DFT results

With r²SCAN+rVV10, we obtain for Be4MgSe5 (space group P2_1) a bulk modulus B of 73 GPa. Calculations on Tl2O (thallium(I) oxide) (space group P6_3mc) with rev-vdW-DF2 yield a magnetization M of 0.00 μB/atom. Calculations on Ga11SiO18 (space group Cm) with DFT (r2SCAN) yield a mean atomic volume of 10.6 Å³ per atom. With hybrid DFT (HSE06), we obtain for Bi2WO6 (bismuth tungstate) (space group P2/c) a theoretical E_g^dir of 3.90 eV, a theoretical energy gap including spin-orbit interaction of 3.52 eV, a calculated density of 8.88 g/cm³ and an energy above the convex hull of competing phases of 53 meV per atom. In the lab, Bi2WO6 (Pca21) shows a density of 9.5 g/cm³. With r²SCAN+rVV10, we obtain for Cd2AsI (space group P3m1) a bulk modulus B of 29 GPa. With DFT (r2SCAN), we obtain for Os2RuZr6(102) surface (space group I4/mcm) a vacuum work function of 3.75 eV. Calculations on Ac2HPO2 (space group Cmcm) with r²SCAN+D4 yield a ΔH_f of -2.49 eV per atom. With r²SCAN+rVV10, we obtain for Cd2MgAs2 (space group P4_2/nmc) a magnetization M of 0.00 μB/atom. Calculations on Be7Ni (space group Fm-3m) (spin-orbit: if heavy) with linear response in r²SCAN yield an electron-phonon coupling constant λ of 0.41. With DFT (r2SCAN), we obtain for CeThO4 (space group R-3m) (temperature: 300) a r2SCAN-BTE phonon thermal conductivity at 300 K, maximised over all directions of 9.78 W m⁻¹ K⁻¹, an isotopically pure average lattice thermal conductivity at 300 K (r2SCAN, BTE) of 9.64 W m⁻¹ K⁻¹, a 4-phonon to total scattering rate ratio for heat-carrying modes (phonon BTE, r2SCAN, 300 K) of 4.0 %, a phonon mean free path at 50% cumulative lattice thermal conductivity at 300 K (BTE, r2SCAN) of 18.7 nm, a κ_lat along the a axis at 300 K from the phonon Boltzmann equation in r2SCAN of 9.78 W m⁻¹ K⁻¹ and a lattice thermal conductivity along the b axis at 300 K (BTE, r2SCAN) of 9.78 W m⁻¹ K⁻¹. Calculations on Hf7CeO16 (space group P-1) with DFT (r2SCAN) yield a phonon mean free path at 50% cumulative lattice thermal conductivity at 300 K (BTE, r2SCAN) of 30.4 nm and a 4-phonon to total scattering rate ratio for heat-carrying modes (phonon BTE, r2SCAN, 300 K) of 6.5 %. With DFT (r2SCAN), we obtain for Mg2VN2F (space group P63/mmc) a largest site-resolved magnetic moment of 0.54 Bohr magnetons, a volume magnetization μ_0M of 0.00 T and an E(lowest non-FM order) − E(FM) of -4 meV per magnetic atom. Calculations on AlHfSi (space group Cmcm) with DFT (r2SCAN) yield a theoretical band gap E_g of 0.00 eV. With DFT (r2SCAN), we obtain for Sn4Fe6Tb (space group R-3m) a calculated density of 8.64 g/cm³, an energy above the convex hull of competing phases of 154 meV per atom and a D(E_F) of 0.38 per eV per atom. Calculations on CoBe3S4 (space group I-42m) with DFT (r2SCAN) yield a shear modulus G of 57 GPa and an E of 141 GPa. Calculations on TiS3 (titanium trisulfide) (space group P2_1/m) with r²SCAN+rVV10 yield a ΔH_f of -1.16 eV per atom.